Calculated properties

Crystal  Case  Theory  Remark  Result
W(110) with 0.9 Cl per nm² on its terrace  etch step *WO2Cl + *Cl → WO2Cl2(g) (the W is an adatom, and takes Cl from the terrace), 1.13 nm² cell  r²SCAN+rVV10  -  zero-point correction to the activation barrier (from an intermediate) -0.02 eV; zero-point energy correction to the reaction energy, products separated -0.02 eV
otherwise H-covered Si(001)-2×1, with its top three layers of Ge  reaction Cl* + H* → HCl(g) (recombinative desorption) at the two atoms of one dimer (Ge-Cl and Ge-H), 2.36 nm² cell  r²SCAN+rVV10  -  ZPVE correction to the activation barrier -0.07 eV; zero-point vibrational energy (ZPVE) correction to the reaction energy for forming the separated products -0.06 eV
hydrogen-terminated 4H-SiC (000-1) with bilayer-height steps  reaction NH3(g) + H* → NH2* + H2(g) (exchange with a surface group; the two bonds swap partners) at a surface Si atom at a step's edge, 2.62 nm² surface cell  r²SCAN+rVV10  -  zero-point correction to Ea from the adsorbed state -0.13 eV; ZPE correction to the transition state energy, referenced to the separated reactants -0.09 eV; change in zero-point energy on adsorption, before reaction 0.04 eV; zero-point energy correction to the reaction energy from the separated reactants to the separated products -0.17 eV
amorphous SiO2 surface with an OH density of 4.1 nm⁻²  etch step (*O)2Si(OH)2 + H2O(g) + H2O(g) → (*O)Si(OH)3 + *OH + H2O(g) (H2O breaking the Si-O back bond, with a second H2O as the proton's relay), initial d(Si–O) = 1.60, 1.63, 1.64, 1.64 Å at one Si site, 1.45 nm² supercell  r²SCAN+rVV10  one patch of a glass that a learned potential made; one site of one small amorphous model; the surface is metastable, as it has a lower form  zero-point vibrational energy correction to the barrier from the adsorbed state 0.02 eV; ZPE correction to the transition-state energy (vs. separated reactants) 0.19 eV; ΔZPE of co-adsorption of both reactants, pre-reaction 0.16 eV
Si(100)-(2×1) passivated with one H per dimer atom (two per dimer)  etch step (*O)2(*SiH)SiF + HF(g) → (*O)2SiF2 + *SiH2 (HF breaking the Si-Si dimer bond; O inserted in two of its back bonds), 1.18 nm² surface cell  r²SCAN+rVV10  -  zero-point vibrational energy correction to the barrier from the adsorbed state -0.13 eV; ZPE correction to the transition-state energy (vs. separated reactants) -0.07 eV; ZPVE correction to the adsorption energy before reaction 0.06 eV; zero-point energy correction to the reaction energy, from separated reactants to product 0.04 eV
hydroxylated monoclinic HfO2(-111) with 2.3 terminal and 2.3 bridging OH/nm²  reaction O-Hf(C5H5)(NMe2)2* + H2O → O-Hf(C5H5)(NMe2)(OH)* + HNMe2 (co-reactant's ligand exchange; following O-H* + HfCp(NMe2)3 → O-Hf(C5H5)(NMe2)2* + HNMe2; the grafted Hf is bonded to two O of the surface), 1.31 nm² surface cell  r²SCAN+rVV10  -  zero-point correction to Ea from the adsorbed state -0.08 eV; ZPE correction to the transition state energy, referenced to the separated reactants 0.05 eV; change in zero-point energy on adsorption, before reaction 0.13 eV; zero-point energy correction to the reaction energy from the separated reactants to the separated products 0.05 eV
Ge(111):H (1 H per top Ge)  etch step (*Ge)3GeF + HF(g) → (*Ge)2GeF2 + *GeH (HF breaking the Ge-Ge back bond), 1.25 nm² surface cell  r²SCAN+rVV10  -  ZPE(TS) − ZPE(adsorbed reactant) -0.15 eV; zero-point energy correction to the TS energy with respect to the isolated reactants -0.07 eV; change in zero-point energy upon adsorption, before reaction 0.08 eV; ZPE correction to the reaction energy (separated reactants → product) 0.01 eV
bare (001) surface of β-Mo2N  etch step HBr(g) → Br (on 2 Mo) + H (on 1 N) (HBr splitting its H-Br bond, starting over Mo and N), 1.44 nm² surface cell  r²SCAN+rVV10  r2SCAN+rVV10's magnetism here may be an artefact; the surface is metastable, as it has a lower form  zero-point vibrational energy correction to the barrier from the adsorbed state -0.03 eV; ZPE correction to the transition-state energy (vs. separated reactants) 0.00 eV; ZPVE correction to the adsorption energy before reaction 0.03 eV; zero-point energy correction to the reaction energy, from separated reactants to product 0.15 eV
β-Si3N4(0001) bearing 6.0 NH2 groups and 6.0 NH groups per nm²  reaction N-Hf(C5H5)(NMe2)2* + NH3 → N-Hf(C5H5)(NH2)(NMe2)* + HNMe2 (co-reactant's ligand exchange; following N-H* + HfCp(NMe2)3 → N-Hf(C5H5)(NMe2)2* + HNMe2; the grafted Hf is bonded to one NH of the surface), 1.50 nm² surface cell  r²SCAN+rVV10  -  zero-point correction to Ea from the adsorbed state -0.09 eV; ZPE correction to the transition state energy, referenced to the separated reactants -0.02 eV; change in zero-point energy on adsorption, before reaction 0.07 eV; zero-point energy correction to the reaction energy from the separated reactants to the separated products 0.02 eV
HfF4(100)  ligand transfer F* + Al(CH3)3 → CH3* + AlF(CH3)2, which hands CH3 to a top Hf atom (originally bonded to 6 F), 1.52 nm² surface cell  r²SCAN+rVV10  -  zero-point vibrational energy correction to the barrier from the adsorbed state -0.03 eV; ZPE correction to the transition-state energy (vs. separated reactants) 0.08 eV; ZPVE correction to the adsorption energy before reaction 0.11 eV; zero-point energy correction to the reaction energy, from separated reactants to separated products -0.01 eV
amorphous InGaZnO4 surface with an OH density of 6.9 nm⁻²  etch step *In + *OH + HF(g) → *In-F + H2O(g) (HF turning OH into H2O, with its F going to In), 1.16 nm² surface cell  r²SCAN+rVV10  one patch of a glass that a learned potential made; the saddle covers only a later part of the step; the surface is metastable, as it has a lower form  ZPE correction to the activation energy (from the start of the reaction path) 0.01 eV; ZPE correction to the transition-state energy (vs. separated reactants) 0.12 eV
Al(111) with 8.2 F per nm² on its terrace  etch step *AlF + *F → AlF2(g) (the Al is an adatom, and takes F from the terrace), 1.10 nm² cell  r²SCAN+rVV10  other bonds change too  ZPE correction to the activation energy (from the start of the reaction path) -0.02 eV
α-phase Al2O3(0001) surface after hydroxylation, with an areal density of bridging OH of 15.3 nm⁻²  reaction O-H* + Si(OEt)4 → O-Si(OEt)3* + EtOH (first ligand exchange), 1.37 nm² surface cell  r²SCAN+rVV10  the saddle covers only part of the step  zero-point correction to Ea from the adsorbed state -0.03 eV; ZPE correction to the transition state energy, referenced to the separated reactants -0.04 eV
Re(0001) bearing 1.0 terrace O per nm²  etch step *ReO + *O → ReO2(g) (the Re is an adatom, and takes O from the terrace), 1.05 nm² surface cell  r²SCAN+rVV10  -  zero-point vibrational energy correction to the activation barrier -0.02 eV